First-principles data

We ran DD-RSH-CAM on a Se-on-N substitution in sinoite (Si$_2$ON$_2$) and found that its closest selenium–silicon distance, charge state +1 is 2.20 angstrom, its Se dopant offset from the lattice site at q = +1 is 0.92 angstrom, its closest selenium–silicon distance, charge state -1 is 2.18 angstrom, its Se dopant offset from the lattice site at q = -1 is 2.24 angstrom, its closest selenium–silicon distance, charge state -3 is 2.44 angstrom and its Se dopant offset from the lattice site at q = -3 is 2.24 angstrom. We ran HSE on Se on Ge's site in GeSi3 in P-4m2 (an ordered alloy) and found that its closest selenium–silicon distance, charge state 0 is 2.49 angstrom and its Se dopant offset from the lattice site at q = 0 is 0.04 angstrom.